Al2CrO5 (space group C2/c) (600 K) was studied in r2SCAN+U, where its ω at 50% κph accumulation (100 nm grains) equals 146 1/cm and its ω at 90% κph accumulation (100 nm grains) equals 400 1/cm.

Cu3AsSe2S2 (space group C2) (at 300 K) was studied in r2SCAN, where its ω at 50% κph accumulation (100 nm grains) equals 45 1/cm and its ω at 90% κph accumulation (100 nm grains) equals 92 1/cm.